Simulation summary

Q: What does PBEsol give for rock-salt MgO with 1 Sc for Mg and 1 N for O in 16 formula units (lowest arrangement found, stress-free, space group I4mm, pseudocubic axes a ≤ b ≤ c) (remark: not checked against measurements; includes local shifts around the defects)?
A: The mean polar displacement of Mg along a is 0.000 Å, the mean polar displacement of Mg along b is 0.000 Å, the mean polar displacement of Mg along c is 0.004 Å and the ionic polarization from formal charges is 2.2 μC/cm².